DFT results

Within PET-OMat-S (machine-learned potential), sulfur at the phosphorus position (S_{P}) (site 3 of 3) in In7NP6 (No. 8) (substitution level 1/12) is found to have a substitution energy of -0.64 eV.
Within r2SCAN, silicon at the germanium position (Si_{Ge}) in Mn2Ge (No. 194) (substitution level 1/12) (remark: doubtful) is found to have a substitution energy of -0.39 eV.
Within r2SCAN, oxygen at the nitrogen position (O_{N}) in BiRhBa2N (No. 123) (substitution level 1/6) is found to have a substitution energy of -2.61 eV.
Within SCAN+rVV10, carbon at the nitrogen position (C_{N}) in Sc3GeN2 (No. 194) (substitution level 1/12) (remark: doubtful: it includes the strain energy of another functional's geometry) is found to have a substitution energy of 2.88 eV.
Bismuth at the germanium position (Bi_{Ge}) in NiZrGe (No. 129) (substitution level 1/8) was studied in SevenNet-l3i5 (machine-learned potential), where its substitution energy equals 1.88 eV.
Within AM05, indium at the magnesium position (In_{Mg}) in Ni3Mg2As (No. 194) (substitution level 1/12) (remark: doubtful: it includes the strain energy of another functional's geometry) is found to have a substitution energy of 0.36 eV.
Within LDA, germanium at the arsenic position (Ge_{As}) (site 1 of 3) in ordered AlAs0.6Sb0.4 (No. 160) (substitution level 1/21) (remark: doubtful: it includes the strain energy of another functional's geometry) is found to have a substitution energy of 1.17 eV.
Within r2SCAN+rVV10, hafnium at the tantalum position (Hf_{Ta}) (next to 8 Nb) in Nb5Ta4 (No. 164) (substitution level 1/16) (remark: doubtful: it includes the strain energy of another functional's geometry) is found to have a substitution energy of 0.32 eV.
Within PBEsol, bismuth at the phosphorus position (Bi_{P}) in Sn3Zr5P (No. 193) (substitution level 1/4) is found to have a substitution energy of 3.40 eV.
Within HSE06, arsenic at the selenium position (As_{Se}) (site 2 of 3) in Mo3TiS5Se3 (No. 8) (substitution level 1/6) (remark: doubtful: it includes the strain energy of another functional's geometry) is found to have a substitution energy of 1.75 eV.
Phosphorus at the oxygen position (P_{O}) (2-fold site) in CuSiO3 (No. 51) (substitution level 1/18) was studied in r2SCAN+rVV10 (remark: not the ground state), where its substitution energy equals 5.61 eV.
Rubidium substituting for potassium (site 1 of 2) in rhombohedral K2BaSnI6 (R3, No. 146) (1 in 6) was studied in PBEsol, where its substitution energy equals -0.05 eV.